Mn2BiCl (P3m1), at 3 GPa / revPBE / magnetic moment per atom: 0.0 μ_B/atom
FeCoB (Pbcm), +1.5% uniaxial strain along [001] / LAK / magnetic moment per atom: 1.3 μ_B/atom